Simulation summary

crystal & space group & case & method & remark & result & experiment \\
\hline
KCdN3O6 & R3, no. 146 & neutral nitrogen vacancy defect (v_N), 33 atoms per supercell & DSH & - & theoretical maximum gap around the Fermi energy 6.114 eV; theoretical electronic gap between occupied and empty levels 6.114 eV; total spin magnetic moment of the cell 1 Bohr magnetons; max. atomic spin moment m_s 0.406 Bohr magnetons & - \\
In8Sn3 & C2/m & (100) surface, 5.1 Å film & HSE12 & - & theoretical energy band gap 0.00 eV & - \\
Sc5Zn4Al (101) & P4/mmm, no. 123 & d_slab = 9.7 Å & hybrid DFT (HSE06) & - & DOS near E_F (about ±0.2 eV) 0.627 states/eV per atom & - \\
InBi (indium monobismuthide) & P4/nmm, no. 129 & ruthenium incorporated on the indium sublattice (Ru_In), 1 of 16 replaced & PET-OMat-S (machine-learned potential) & - & substitutional energy 1.03 eV & - \\
Zr4PtGa & I422, no. 97 & - & DFT (r2SCAN) & - & DOS near E_F (about ±0.4 eV) 1.004 states/eV per atom & - \\
Cs2NpBr6 (111) & Fm-3m, no. 225 & d_slab = 19.0 Å & DFT-PBEsol & doubtful & vacuum work function 4.71 eV & - \\
KRhF6 (11-20) & R-3m, no. 166 & d_slab = 11.3 Å & TASK & - & DOS near E_F (about ±0.2 eV) 0.863 states/eV per atom; electron spin polarization in an energy window around E_F -100 %; max. atomic spin moment m_s 1.302 Bohr magnetons & - \\
La2Nb2O5S2 & I4/mmm & - & hybrid DFT (HSE06) & - & E_f -2.72 eV per atom & - \\
Nb4WCr3N4 & Amm2, no. 38 & neutral chromium vacancy defect (v_Cr) (14-fold site), relative to the pure elements, supercell of 24 atoms & BEEF-vdW & doubtful: it includes the strain energy of another functional's geometry & formation energy 3.05 eV & - \\
kesterite copper zinc tin selenide & I-4, no. 82 & cobalt incorporated on the tin sublattice (Co_Sn), 1 of 5 replaced & r²SCAN+rVV10 & doubtful: the moment doesn't fit the electron count, so bands are partly filled on this k-mesh & theoretical electronic gap between occupied and empty levels 0.000 eV & - \\
Tl2MnBr4Cl2 & I4/mmm & - & DFT (LDA) & - & theoretical energy band gap 0.37 eV & - \\
CsKZnSn & Amm2, no. 38 & neutral cesium vacancy defect (v_Cs), relative to the pure elements, supercell of 32 atoms & r²SCAN+D3(BJ) & - & formation energy 1.39 eV & - \\
PbSi2 & P3m1, no. 156 & - & DFT-PBEsol & - & lattice parameter a 4.174 Å; unit-cell parameter c 20.63 Å & - \\
Co3Pd2 & P3m1, no. 156 & - & MACE-MPA-0 (machine-learned potential) & - & elastic stiffness c44 59.51 GPa; Poisson's ratio from the Hill-averaged bulk and shear moduli 0.316 & - \\
LuHOSe (100) & P21/m, no. 11 & d_slab = 15.2 Å & DFT-PBEsol & - & EA 3.02 eV & - \\
KAuCl4 (potassium gold(III) chloride) & P21/c, no. 14 & germanium incorporated on the gold sublattice (Ge_Au) (site 1 of 2), 1 of 4 replaced & rev-vdW-DF2+U+SOC & - & total spin magnetic moment of the cell 0.984 Bohr magnetons; max. atomic spin moment m_s 0.392 Bohr magnetons; maximum absolute local orbital moment 0.127 Bohr magnetons & - \\
AcCuF6 & R-3m, no. 166 & - & HSE12 & - & max. atomic spin moment m_s 1.263 Bohr magnetons & - \\
Sn4Se5 & I4/m & - & PBEsol+D3(BJ) & doubtful: it includes the strain energy of another functional's geometry & E_f -0.40 eV per atom & - \\
ZnTa2O6 & P42/mnm & Ru substituting for Ta, 1 in 8 & DD-RSH-CAM & - & theoretical maximum gap around the Fermi energy 3.656 eV; theoretical electronic gap between occupied and empty levels 3.656 eV; total spin magnetic moment of the cell 3 Bohr magnetons; max. atomic spin moment m_s 2.023 Bohr magnetons & undoped ZnTa2O6 (Pbcn): band gap = 4.36 eV \\
Ca2Mg4Zn & - & (0001)-cut slab, approximately 15 Å thick, indexed in the ordered unit cell, with Ag on the outermost Mg sites & hybrid DFT (HSE06) & - & vacuum work function 3.91 eV & - \\
WSi4C5 & R3m, no. 160 & phosphorus incorporated on the silicon sublattice (P_Si) (site 4 of 4), 1 of 16 replaced & DFT (r2SCAN) & doubtful: the cells may differ in a second way, such as a distortion that only some of them made, so their differences needn't come from the stated change & substitutional energy 0.65 eV & - \\
MgZrO3 (magnesium zirconium trioxide) & R-3, no. 148 & (11-20) slab, d_slab = 10.7 Å & hybrid DFT (HSE06) & - & theoretical energy band gap 5.02 eV & - \\
Zr3Ti2Ir3 & P63/mcm, no. 193 & neutral titanium antisite on the iridium site (Ti_Ir), 32 atoms per supercell & vdW-DF3-opt1 & - & DOS near E_F (about ±0.4 eV) 1.066 states/eV per atom & - \\
YbCuSb2 (101) & P4/nmm, no. 129 & d_slab = 11.7 Å & DFT-PBEsol & - & vacuum work function 4.57 eV & - \\